At the RPBE level, a single Ti adatom at a close-packed step of Ni(100) shows a ΔE(terrace → step foot) of -0.469 eV.
According to r²SCAN+rVV10, a single Ir atom adsorbed at the B step edge (triangular microfacet) of Ag(111) (remark: the adatom is metastable, as it's lower once it enters or rearranges the surface; functionals disagree on its spin) has a ΔE(terrace → step foot) of -1.067 eV.